Al₅Au₃Y₂ (Cmc2₁) was studied in r²SCAN, where its volume per atom equals 18.9 Å^3/atom.
Cu2ZnIn2S5 (Cm) was studied in HSE06, where its calculated min. direct gap equals 1.19 eV, its crystallographic density Dx equals 4.55 g/cm^3 and its formation energy with respect to competing phases equals 12 meV per atom.
Within r²SCAN, Fe₂TlTe₂ (Cmmm) (remark: with spin-orbit coupling) is found to have a formation energy with respect to competing phases of 52 meV per atom.
RuNiLaP₂ (I4̄m2) was studied in r²SCAN, where its E_f equals -1.05 eV/atom.
the W₄ScC₅ (101̄2) surface (P6₃/mmc) was studied in r²SCAN, where its surface formation energy equals 3.25 J/m².
BeMg₃Se₄ (I4̄2m) was studied in r2SCAN+rVV10, where its volume per atom equals 23.5 Å^3/atom.
In the lab, MoK2O4 (C2/m) shows a density of 3.105 g/cm³ (monoclinic, X-ray powder diffraction). Within r2SCAN+rVV10, MoK₂O₄ (C2/m) is found to have a crystallographic density Dx of 3.21 g/cm^3, a formation energy with respect to competing phases of -126 meV per atom and an E_coh per atom of 5.05 eV/atom.
AlCdCaKS₄ (Pc) was studied in r2SCAN, for one domain at 0 K, where its magnitude of d33 along [001] equals 61.2 pC/N.
Within r²SCAN, calcium-ferrite-type Ga₂CaO₄ is found to have an E_f of -2.44 eV/atom.
the Hf₇Cs₂O₁₅ (100) surface (C2/m) was studied in r²SCAN, where its surface formation energy equals 0.64 J/m².
BiLa₂Li₃Te₂O₁₂ (I4₁22) was studied in r²SCAN, where its net magnetic moment μ equals 0.00 Bohr magnetons per atom.
Within r²SCAN, Sr2TaO4 (I4/mmm) is found to have a crystallographic density Dx of 6.85 g/cm^3, a formation energy with respect to competing phases of 88 meV per atom, an E_coh per atom of 6.34 eV/atom and a Fermi-level density of states of 0.26 per eV per atom.
Within r²SCAN, Cd8Te7Se (F-43m) is found to have an electronic contribution to the dielectric constant from r2SCAN of 7.42.
Within PBEsol, Pt₂ZnO₅ (Pmn2₁) is found to have an E_f of -0.79 eV/atom.
SiB₄O₈ (P4₃22) was studied in r²SCAN, where its volume per atom equals 15.8 Å^3/atom.
TaZnSr₂O₆ (R3̄) was studied in r2SCAN+D3, where its calculated band gap equals 0.00 eV.